DFT results

Q: What does PBEsol + harmonic transition-state theory on rescaled r2SCAN geometries and vibrations give for He diffusing interstitially in Al₃Sc in #221 (remark: not checked against measurements; most of the impurity would be trapped at vacancies, so a measured diffusivity would be lower)?
A: The log₁₀[D(100 °C)/(m² s⁻¹)] is -18.8, the log₁₀[D(400 °C)/(m² s⁻¹)] is -12.8, the log₁₀[D(800 °C)/(m² s⁻¹)] is -10.0, the activation energy for diffusion from the Arrhenius slope at 400 °C is 0.99 eV and the common logarithm of the diffusion frequency factor D₀ in m²/s at 400 °C is -5.4.